DFT results

an N dangling bond (backed by three Ga) with O in place of the N near the interface of Si3N4 on the polar faces of Al0.25Ga0.75N, 1.0 Å into the Al0.25Ga0.75N from interface 2, the N face, (000-1), of Al0.25Ga0.75N against Si3N4 by r2SCAN meta-GGA (remark: one site in one model; not checked against measurements) => ΔE of passivation with O₂ and N₂ molecular references at EF = E_midgap(Al₀.₂₅Ga₀.₇₅N), negative = exothermic -3.83 eV